{"formula": "amorphous In-Zn oxide (In:Zn = 1:1)", "case": "Zn atom (neighbours O at 1.85, 1.86, 2.13 and 2.15 Å; nearest metal Zn at 2.77 Å; 2.11 Å from the defect) at an O vacancy (charge +2; the missing O was bonded to 1 In and 2 Zn; nearest metals Zn at 2.0 Å, Zn at 2.1 Å, In at 2.2 Å, Zn at 3.4 Å and Zn at 3.6 Å)", "xc": "r2SCAN meta-GGA", "remark": "not checked against measurements; a learned potential made the glass; without the cell's charged background, about 0.2 eV higher per unit of positive charge; with the core hole its sign may differ", "Zn 1s binding energy shift in the initial-state approximation, relative to the Zn mean in the pristine film [eV]": 0.51, "ΔEB(Zn 1s, initial state) with respect to the same site in the defect-free cell [eV]": 0.81}
{"formula": "non-crystalline In-Zn oxide of metal composition In:Zn = 1:5", "case": "Zn atom (bonded to 5 O; to 4 O without the defect; 2.91 Å from the defect) at an O vacancy (charge +2; the missing O was bonded to 4 Zn; nearest metals Zn at 1.7 Å, Zn at 2.4 Å, Zn at 2.7 Å, Zn at 2.9 Å and In at 3.1 Å)", "xc": "r2SCAN meta-GGA", "remark": "not checked against measurements; a learned potential made the glass; includes a lasting rearrangement of the glass; without the cell's charged background, about 0.2 eV higher per unit of positive charge; with the core hole its sign may differ", "Zn 1s binding energy shift in the initial-state approximation, relative to the Zn mean in the pristine film [eV]": 0.21, "ΔEB(Zn 1s, initial state) with respect to the same site in the defect-free cell [eV]": -0.27}
{"formula": "amorphous Ga-Zn oxide (Ga:Zn = 1:5)", "case": "Zn atom (bonded to 4 O; 3.45 Å from the defect) at an O vacancy holding one H (charge -1; as H on metal; the missing O was bonded to 1 Ga and 3 Zn; nearest metals Ga at 1.6 Å, Zn at 1.7 Å, Zn at 2.1 Å, Zn at 2.2 Å and Zn at 3.0 Å)", "xc": "r2SCAN meta-GGA", "remark": "not checked against measurements; a learned potential made the glass; it may ionize in a larger cell; metals trap two of the electrons, and in HSE06 such forms are almost never as stable as charge +1; without the cell's charged background, about 0.2 eV higher per unit of positive charge; with the core hole its sign may differ", "Zn 1s binding energy shift in the initial-state approximation, relative to the Zn mean in the pristine film [eV]": -0.02, "ΔEB(Zn 1s, initial state) with respect to the same site in the defect-free cell [eV]": -0.29}
{"formula": "non-crystalline In-Zn oxide of metal composition In:Zn = 2:1", "case": "Zn atom (bonded to 3 O and 1 H; to 4 O without the defect; 1.82 Å from the defect) at interstitial H (charge -1; as H on metal; nearest metals In at 1.7 Å, Zn at 1.8 Å, In at 2.1 Å, In at 3.3 Å and In at 3.4 Å)", "xc": "r2SCAN meta-GGA", "remark": "not checked against measurements; a learned potential made the glass; usually not the lowest form at this charge; without the cell's charged background, about 0.2 eV higher per unit of positive charge; with the core hole its sign may differ", "Zn 1s binding energy shift in the initial-state approximation, relative to the Zn mean in the pristine film [eV]": 0.59, "ΔEB(Zn 1s, initial state) with respect to the same site in the defect-free cell [eV]": -0.03}
{"formula": "non-crystalline Ga-Zn oxide of metal composition Ga:Zn = 1:1", "case": "Zn atom (bonded to 4 O; 3.68 Å from the defect) at an O vacancy (charge +2; the missing O was bonded to 2 Ga and 1 Zn; nearest metals Ga at 1.8 Å, Zn at 2.5 Å, Ga at 2.6 Å, Ga at 2.7 Å and Ga at 3.4 Å)", "xc": "r2SCAN meta-GGA", "remark": "not checked against measurements; a learned potential made the glass; includes a lasting rearrangement of the glass; without the cell's charged background, about 0.2 eV higher per unit of positive charge; with the core hole its sign may differ", "Zn 1s binding energy shift in the initial-state approximation, relative to the Zn mean in the pristine film [eV]": -0.12, "ΔEB(Zn 1s, initial state) with respect to the same site in the defect-free cell [eV]": 0.16}
{"formula": "amorphous Ga-Zn oxide (Ga:Zn = 1:2)", "case": "Zn atom (bonded to 3 O; to 4 O without the defect; 2.47 Å from the defect) at an O vacancy (charge +2; the missing O was bonded to 4 Zn; nearest metals Zn at 2.4 Å, Zn at 2.5 Å, Zn at 2.7 Å, Zn at 2.8 Å and Zn at 3.2 Å)", "xc": "r2SCAN meta-GGA", "remark": "not checked against measurements; a learned potential made the glass; without the cell's charged background, about 0.2 eV higher per unit of positive charge; with the core hole its sign may differ", "Zn 1s binding energy shift in the initial-state approximation, relative to the Zn mean in the pristine film [eV]": 0.93, "ΔEB(Zn 1s, initial state) with respect to the same site in the defect-free cell [eV]": 0.74}
{"formula": "amorphous multicomponent oxide with In, Ga and Zn cations in a mole ratio of 5:1:6", "case": "Zn atom (bonded to 4 O; to 5 O without the defect; 2.57 Å from the defect) at an O vacancy (charge 0; the missing O was bonded to 2 In and 2 Zn; nearest metals In at 1.8 Å, In at 1.9 Å, Zn at 2.0 Å, Zn at 2.6 Å and Ga at 3.7 Å)", "xc": "r2SCAN meta-GGA", "remark": "not checked against measurements; a learned potential made the glass; with the core hole its sign may differ", "Zn 1s binding energy shift in the initial-state approximation, relative to the Zn mean in the pristine film [eV]": 0.30, "ΔEB(Zn 1s, initial state) with respect to the same site in the defect-free cell [eV]": 0.27}
{"formula": "amorphous multicomponent oxide with In, Ga and Zn cations in a mole ratio of 1:3:6", "case": "Zn atom (bonded to 4 O; 3.74 Å from the defect) at an O vacancy holding one H (charge -1; as H on metal; the missing O was bonded to 1 Ga and 2 Zn; nearest metals Ga at 1.8 Å, Zn at 1.9 Å, Zn at 2.5 Å, Ga at 2.9 Å and Zn at 3.4 Å)", "xc": "r2SCAN meta-GGA", "remark": "not checked against measurements; a learned potential made the glass; it may ionize in a larger cell; metals trap two of the electrons, and in HSE06 such forms are almost never as stable as charge +1; without the cell's charged background, about 0.2 eV higher per unit of positive charge; with the core hole its sign may differ", "Zn 1s binding energy shift in the initial-state approximation, relative to the Zn mean in the pristine film [eV]": 0.32, "ΔEB(Zn 1s, initial state) with respect to the same site in the defect-free cell [eV]": 0.09}
{"formula": "non-crystalline In-Zn oxide of metal composition In:Zn = 1:3", "case": "Zn atom (bonded to 4 O; to 5 O without the defect; 3.48 Å from the defect) at an O vacancy with one H 3.0 Å away (charge -1; as H on metal; the missing O was bonded to 1 In and 3 Zn; the metals nearest to the vacant site are Zn at 1.4 Å, Zn at 1.5 Å, In at 2.1 Å, Zn at 2.5 Å and Zn at 3.2 Å)", "xc": "r2SCAN meta-GGA", "remark": "not checked against measurements; a learned potential made the glass; it may ionize in a larger cell; metals trap two of the electrons, and in HSE06 such forms are almost never as stable as charge +1; without the cell's charged background, about 0.2 eV higher per unit of positive charge; with the core hole its sign may differ", "Zn 1s binding energy shift in the initial-state approximation, relative to the Zn mean in the pristine film [eV]": -0.28, "ΔEB(Zn 1s, initial state) with respect to the same site in the defect-free cell [eV]": -0.06}
{"formula": "amorphous multicomponent oxide with In, Ga and Zn cations in a mole ratio of 3:1:2", "case": "Zn atom (bonded to 5 O; to 4 O without the defect; 2.51 Å from the defect) at interstitial H (charge -1; as a hydroxyl; nearest metals Zn at 2.4 Å, Zn at 2.5 Å, Ga at 2.9 Å, Ga at 3.2 Å and In at 3.3 Å)", "xc": "r2SCAN meta-GGA", "remark": "not checked against measurements; a learned potential made the glass; it may ionize in a larger cell; metals trap two of the electrons, and in HSE06 such forms are almost never as stable as charge +1; includes a lasting rearrangement of the glass; without the cell's charged background, about 0.2 eV higher per unit of positive charge; with the core hole its sign may differ", "Zn 1s binding energy shift in the initial-state approximation, relative to the Zn mean in the pristine film [eV]": -0.41, "ΔEB(Zn 1s, initial state) with respect to the same site in the defect-free cell [eV]": -0.56}
{"formula": "amorphous multicomponent oxide with In, Ga and Zn cations in a mole ratio of 1:1:2", "case": "Zn atom (bonded to 4 O; 2.91 Å from the defect) at interstitial H (charge -1; as a hydroxyl; nearest metals Ga at 2.3 Å, Ga at 2.4 Å, In at 2.8 Å, In at 2.8 Å and Zn at 2.9 Å)", "xc": "r2SCAN meta-GGA", "remark": "not checked against measurements; a learned potential made the glass; it may ionize in a larger cell; metals trap two of the electrons, and in HSE06 such forms are almost never as stable as charge +1; includes a lasting rearrangement of the glass; without the cell's charged background, about 0.2 eV higher per unit of positive charge; with the core hole its sign may differ", "Zn 1s binding energy shift in the initial-state approximation, relative to the Zn mean in the pristine film [eV]": 0.08, "ΔEB(Zn 1s, initial state) with respect to the same site in the defect-free cell [eV]": -0.31}
{"formula": "amorphous multicomponent oxide with In, Ga and Zn cations in a mole ratio of 2:1:1", "case": "Zn atom (bonded to 5 O; 2.67 Å from the defect) at an O vacancy holding one H (charge -1; as H on metal; the missing O was bonded to 2 In and 1 Ga; nearest metals In at 2.0 Å, In at 2.1 Å, Ga at 2.1 Å, Zn at 2.7 Å and Zn at 3.2 Å)", "xc": "r2SCAN meta-GGA", "remark": "not checked against measurements; a learned potential made the glass; it may ionize in a larger cell; metals trap two of the electrons, and in HSE06 such forms are almost never as stable as charge +1; without the cell's charged background, about 0.2 eV higher per unit of positive charge; with the core hole its sign may differ", "Zn 1s binding energy shift in the initial-state approximation, relative to the Zn mean in the pristine film [eV]": 0.16, "ΔEB(Zn 1s, initial state) with respect to the same site in the defect-free cell [eV]": -0.01}
{"formula": "non-crystalline In-Zn oxide of metal composition In:Zn = 1:2", "case": "Zn atom (bonded to 4 O; 3.77 Å from the defect) at two interstitial H from a split H2 (charge 0; as one H on metal and a hydroxyl; the metals nearest to either H are Zn at 1.6 Å, Zn at 2.4 Å, Zn at 2.4 Å, Zn at 2.5 Å and In at 2.6 Å)", "xc": "r2SCAN meta-GGA", "remark": "not checked against measurements; a learned potential made the glass; with the core hole its sign may differ", "Zn 1s binding energy shift in the initial-state approximation, relative to the Zn mean in the pristine film [eV]": -0.12, "ΔEB(Zn 1s, initial state) with respect to the same site in the defect-free cell [eV]": -0.07}
{"formula": "amorphous multicomponent oxide with In, Ga and Zn cations in a mole ratio of 1:4:1", "case": "Zn atom (bonded to 4 O; 3.84 Å from the defect) at an O vacancy with one H 2.0 Å away (charge -1; as H on metal; the missing O was bonded to 1 In and 2 Ga; the metals nearest to the vacant site are Ga at 1.5 Å, In at 1.6 Å, Ga at 2.3 Å, Ga at 3.3 Å and Zn at 3.6 Å)", "xc": "r2SCAN meta-GGA", "remark": "not checked against measurements; a learned potential made the glass; metals trap two of the electrons, and in HSE06 such forms are almost never as stable as charge +1; without the cell's charged background, about 0.2 eV higher per unit of positive charge; with the core hole its sign may differ", "Zn 1s binding energy shift in the initial-state approximation, relative to the Zn mean in the pristine film [eV]": 0.08, "ΔEB(Zn 1s, initial state) with respect to the same site in the defect-free cell [eV]": -0.07}
{"formula": "amorphous InGaZnO4", "case": "Zn atom (bonded to 5 O; 3.60 Å from the defect) at an O vacancy with one H 3.4 Å away (charge -1; as H on metal; the missing O was bonded to 3 In and 1 Ga; the metals nearest to the vacant site are Ga at 1.5 Å, Zn at 1.9 Å, Ga at 2.2 Å, Zn at 3.2 Å and Ga at 3.3 Å)", "xc": "r2SCAN meta-GGA", "remark": "not checked against measurements; a learned potential made the glass; metals trap two of the electrons, and in HSE06 such forms are almost never as stable as charge +1; without the cell's charged background, about 0.2 eV higher per unit of positive charge; with the core hole its sign may differ", "Zn 1s binding energy shift in the initial-state approximation, relative to the Zn mean in the pristine film [eV]": 0.10, "ΔEB(Zn 1s, initial state) with respect to the same site in the defect-free cell [eV]": 0.03}
{"formula": "amorphous multicomponent oxide with In, Ga and Zn cations in a mole ratio of 1:2:1", "case": "Zn atom (bonded to 4 O; 3.41 Å from the defect) at an O vacancy holding one H (charge -1; as H on metal; the missing O was bonded to 2 Ga and 1 Zn; nearest metals Ga at 1.4 Å, Ga at 2.1 Å, Zn at 2.6 Å, Ga at 2.9 Å and Ga at 3.1 Å)", "xc": "r2SCAN meta-GGA", "remark": "not checked against measurements; a learned potential made the glass; it may ionize in a larger cell; metals trap two of the electrons, and in HSE06 such forms are almost never as stable as charge +1; without the cell's charged background, about 0.2 eV higher per unit of positive charge; with the core hole its sign may differ", "Zn 1s binding energy shift in the initial-state approximation, relative to the Zn mean in the pristine film [eV]": -0.06, "ΔEB(Zn 1s, initial state) with respect to the same site in the defect-free cell [eV]": -0.02}